Computed values

crystal & symmetry & case & method & remark & result \\
\hline
Ga3Al2As4Sb & Imm2 & - & PET-OMat-S (machine-learned potential) & - & Voigt–Reuss–Hill shear modulus 35.95 GPa; E_VRH 89.49 GPa; Poisson's ratio (Voigt–Reuss–Hill average) 0.245; Vickers hardness HV from an empirical formula 5.429 GPa; longitudinal wave velocity of the polycrystalline aggregate 4.830 km s⁻¹; speed of sound (shear waves, polycrystal) 2.809 km s⁻¹ \\
ZrNiSi & C2/m & - & r²SCAN & - & N(E) within ~0.2 eV of EF 0.665 states/eV per atom; orientationally averaged unscreened plasma frequency 3.520 eV; ρ × λ (directional average) 13.52 10⁻¹⁶ Ω m² \\
Ir2GeSb & Pmc21 & - & GGA-PBEsol & without LO-TO splitting & highest optical phonon frequency at Γ 272 cm^-1 \\
Nb4Rh4SbP3 & P-43m & - & HSE & - & computed VBM–CBM gap 0.0 eV \\
CdZn3Se3Te & Cm & -1.5% uniaxial strain along [001] & Stillinger-Weber (force field) & - & total energy per atom referenced to zero strain 1.489 meV per atom; uniaxial stress (tension positive) -1.256 GPa \\
TaNbPd3 & Cmcm & constrained to the TaNbAu3 lattice & HSE12s & - & computed VBM–CBM gap 0.0 eV \\
Ca3NF3 & Pm-3m & - & r²SCAN & - & directionally averaged hole effective mass (harmonic mean) 0.686 m_e \\
Nb2Ga3Pd3 & C222 & - & OFR2 & - & average volume per atom 15 Å³ per atom \\